amorphous germanium-arsenic-selenium (6 at.% Ge, 40 at.% As and 54 at.% Se) by r²SCAN+D3 (remark: a learned potential made the glass) => ΔE_form -0.0470 eV per atom
amorphous Hf31Ti2.3O66.7 by r²SCAN (remark: a learned potential made the glass) => zero-frequency dielectric constant 19.7
amorphous Nb83Pb17 oxide by r²SCAN+rVV10 (remark: a learned potential made the glass) => mean coordination of the cations 5.62, average bond length 2.055 Å, per-atom formation energy -2.70 eV per atom
amorphous SiBN:H (36 at.% Si, 21 at.% B, 16 at.% N and 27 at.% H, ρ = 2.011 g/cm³) by r²SCAN (remark: a learned potential made the glass) => zero-frequency dielectric constant 10.3
amorphous B38C33Si29 at 2.679 g/cm³ by r²SCAN+rVV10 (remark: a learned potential made the glass) => Young's modulus 286 GPa, average bond length 1.837 Å, per-atom formation energy 0.213 eV per atom, hydrostatic stress (compression positive) -2.4 GPa
amorphous indium-germanium-tellurium-sulfur (20 at.% In, 37 at.% Ge, 13 at.% Te and 30 at.% S) by r²SCAN with HSE06's shift (remark: a learned potential made the glass; this method failed a lab check: Tauc gap, between like materials) => calculated band gap energy by the Tauc method 0.481 eV
amorphous germanium-arsenic-selenium (44 at.% Ge, 18 at.% As and 38 at.% Se) by r²SCAN with HSE06's shift (remark: a learned potential made the glass) => index of refraction at 1550 nm 3.823
amorphous Sn44In39Zn17 oxide by r²SCAN+rVV10 (remark: a learned potential made the glass) => mass density ρ_m 6.556 g/cm3, Young's modulus 101 GPa, mean coordination of the cations 5.52, average bond length 2.090 Å, per-atom formation energy -1.73 eV per atom
amorphous B18.7Ca12.8Al11.1O57.4 by r²SCAN with HSE06's shift (remark: a learned potential made the glass) => calculated band gap energy by the Tauc method 6.56 eV, index of refraction at 633 nm 1.625
amorphous As3Te2 by r²SCAN+D3 (remark: a learned potential made the glass) => ΔE_form 0.115 eV per atom
amorphous Si31.4P1.7O66.9 by r²SCAN with HSE06's shift (remark: a learned potential made the glass) => calculated band gap energy by the Tauc method 7.59 eV, index of refraction at 633 nm 1.464
amorphous silver-germanium-silicon-selenium (10 at.% Ag, 21 at.% Ge, 32 at.% Si and 37 at.% Se) by r²SCAN+rVV10 (remark: a learned potential made the glass) => mass density ρ_m 4.492 g/cm3, Young's modulus 45.0 GPa, mean coordination 3.61, average bond length 2.474 Å, per-atom formation energy -0.0426 eV per atom
amorphous Ga30Sb11Se59 by r²SCAN with HSE06's shift (remark: a learned potential made the glass; this method failed a lab check: Tauc gap, between like materials) => calculated band gap energy by the Tauc method 1.55 eV
amorphous Al28.8Si12.3O41.2N17.7 by r²SCAN (remark: a learned potential made the glass) => zero-frequency dielectric constant 8.74
amorphous Al20.2Hf9.5Ti7O63.3 by r²SCAN (remark: a learned potential made the glass) => zero-frequency dielectric constant 16.0
amorphous Al58Y29Si13 oxide by r²SCAN with HSE06's shift (remark: a learned potential made the glass) => calculated band gap energy by the Tauc method 5.95 eV, index of refraction at 633 nm 1.733
amorphous indium-arsenic-antimony-selenium (14 at.% In, 20 at.% As, 21 at.% Sb and 45 at.% Se) by r²SCAN (remark: a learned potential made the glass) => zero-frequency dielectric constant 23.5
amorphous Sn16.5In11.7Ga8.4O63.3 by r²SCAN (remark: a learned potential made the glass) => zero-frequency dielectric constant 15.1
amorphous germanium-antimony-selenium (40 at.% Ge, 11 at.% Sb and 49 at.% Se) by r²SCAN+rVV10 (remark: a learned potential made the glass) => mass density ρ_m 4.887 g/cm3, Young's modulus 28.1 GPa, mean coordination 2.92, average bond length 2.514 Å, per-atom formation energy -0.113 eV per atom
amorphous germanium-antimony-tellurium-sulfur (30 at.% Ge, 28 at.% Sb, 29 at.% Te and 13 at.% S) by r²SCAN with HSE06's shift (remark: a learned potential made the glass) => index of refraction at 1550 nm 4.896
amorphous Zn25Sn16.7O58.3 by r²SCAN+rVV10 (remark: a learned potential made the glass) => mass density ρ_m 6.182 g/cm3, Young's modulus 112 GPa, mean coordination of the cations 5.00, average bond length 2.032 Å, per-atom formation energy -1.67 eV per atom
amorphous Zr29.4Al4.8O65.9 by r²SCAN (remark: a learned potential made the glass) => zero-frequency dielectric constant 21.1
amorphous SiN0.316 (ρ = 2.412 g/cm³) by r²SCAN+rVV10 (remark: a learned potential made the glass) => Young's modulus 135 GPa, mean coordination 3.75, average bond length 2.141 Å, per-atom formation energy -0.215 eV per atom, hydrostatic stress (compression positive) -2.1 GPa
amorphous Ta24.6Si4.7O70.8 by r²SCAN+rVV10 (remark: a learned potential made the glass) => mass density ρ_m 6.430 g/cm3, Young's modulus 79.1 GPa, mean coordination of the cations 5.20, average bond length 1.900 Å, per-atom formation energy -3.00 eV per atom